First-principles data

ordered Sn₀.₂Si₀.₈ in Cm | WC | cell volume per atom: 22.8 Å^3/atom